{"compound": "Zr4CO3", "space_group": "Pm-3m", "method": "MACE-MPA-0 (machine-learned potential)", "remark": "doubtful: the cell and its end members may not have kept one structure", "mixing enthalpy with respect to Fm3̄m ZrC and Fm3̄m ZrO [meV per atom]": -112.7}
{"compound": "Zr₂CO", "space_group": "P4/mmm", "method": "PBEsol", "remark": "doubtful: the cell and its end members may not have kept one structure", "mixing enthalpy with respect to Fm3̄m ZrC and Fm3̄m ZrO [meV per atom]": -131.6}